Calculated properties

crystal & space group & case & theory & remark & result & experiment \\
\hline
rubidium potassium lanthanum chloride RbK2LaCl6 & R3 & - & PBEsol & doubtful & orientationally averaged effective hole mass (harmonic average) 9.130 m_0 & - \\
LiAuP2 & C2/m & - & TASK & - & electron band mass 0.23 m_0 & - \\
Ba2Au2Zn & Immm & - & PET-OMat-S (machine-learned potential) & - & Hill-averaged shear modulus G_H 11.12 GPa; Young's modulus E in the Hill approximation 29.73 GPa; Poisson's ratio ν_H in the Hill approximation 0.336; v_L (polycrystal) 2.401 km/s; polycrystalline transverse sound velocity 1.193 km/s; Debye temperature (elastic) 126.6 K & - \\
CrB-type calcium monosilicide & - & -3% strain along [100], no Poisson relaxation & PBEsol & - & density of electronic states g(E) within roughly 0.2 eV on either side of the Fermi level 0.483 states/eV per atom; avg. Fermi velocity v_F 3.888 10⁵ m/s; free-carrier plasma energy averaged over all directions 3.178 eV; direction-averaged ρλ 23.05 10⁻¹⁶ Ω m²; elastic strain energy 6.483 meV/atom; σ_uniaxial (tensile > 0) -3.087 GPa & - \\
potassium calcium indium iodide KCa2InI6 & R3 & - & PET-MAD-S 1.6 (machine-learned potential) & - & ΔH_f -1.68 eV per atom & - \\
barium mercury cadmium arsenide Ba3Hg2Cd2As4 & P-3m1 & - & HSE06 & - & bulk modulus K 42 GPa & - \\
Cd2HgS2Te & P3m1 & - & r2SCAN & without LO-TO splitting & highest phonon wavenumber at q = 0 (without LO–TO splitting) 286 1/cm & - \\
ZnInF6 & R-3 & +1.8% shear strain between [0001] and [1-100] & r2SCAN & without LO-TO splitting & highest phonon wavenumber at q = 0 (without LO–TO splitting) 549 1/cm & - \\
intermetallic CoRh2In & Fm-3m & - & MACE-MPA-0 (machine-learned potential) & - & wavenumber of the lowest-lying optical phonon at the Brillouin zone centre (negative if imaginary) 99.07 1/cm & - \\
potassium tantalum niobium oxide K2TaNbO6 & Imm2 & +2% (010) biaxial strain & PBEsol & - & ε(0) 37.6 & KTa0.50Nb0.50O3 (alloy): static permittivity 290 (at 12.5 GHz, 350 nm film on R-plane sapphire, resonant cavity) \\
intermetallic PdAu2Zn2 & R-3m & -0.5% (0001) biaxial strain & HSE06 & - & wavenumber of the lowest-lying optical phonon at the Brillouin zone centre (negative if imaginary) 94.56 1/cm & - \\
Si2Te5 & C2/m & - & r2SCAN & - & ΔH_f 0.10 eV per atom & - \\
Fe6Sn3SiGe2 & Immm & - & PBEsol & - & bulk modulus K 183 GPa & - \\
ZrNi2Cu3 & P6/mmm & - & PBEsol & - & volume per atom 12.9 Å³/atom & - \\
hafnium zirconium nickel boride HfZrNi4B4 & Cmmm & applied [001]–[010] shear of +2.4% & LDA & - & density of electronic states g(E) within roughly 0.2 eV on either side of the Fermi level 0.548 states/eV per atom & - \\
AlGaN2 & Cmmm & - & RPA@r²SCAN & - & mixing enthalpy with respect to P42/mnm GaN and P42/mnm AlN 7.074 meV/atom & - \\
sodium lead iodide Na2PbI4 & Cmmm & -1.2% (001) biaxial strain & PET-OMat-S (machine-learned potential) & - & elastic strain energy 0.697 meV/atom; mean biaxial stress (tension positive) -0.239 GPa & - \\
BaMg4Ge2Si & P4/mmm & - & HSE06 & - & volume per atom 23.3 Å³/atom & - \\
BaTeSeS & Pmm2 & - & TPSS & - & density of electronic states g(E) within roughly 0.4 eV on either side of the Fermi level 0.183 states/eV per atom & - \\
gold arsenide AuAs & Cmcm & - & HSE06 & - & volume per atom 21.7 Å³/atom & - \\
Ga2AsSb & Cm & uniaxially strained by +3% along [100] & CAM-B3LYP & - & theoretical direct band gap 2.853 eV & unstrained GaAs0.5Sb0.5 (alloy, F-43m): band gap 0.81 eV \\
YHfAl6 & P-6m2 & - & HSE06 & - & theoretical band gap 0.00 eV & - \\
strontium aluminum oxide Sr3AlO & Pm-3m & - & HSE06 & without LO-TO splitting & highest phonon wavenumber at q = 0 (without LO–TO splitting) 230 1/cm & - \\
Cu2InAlS2Se2 & C2 & - & r2SCAN & without LO-TO splitting & highest phonon wavenumber at q = 0 (without LO–TO splitting) 410 1/cm & - \\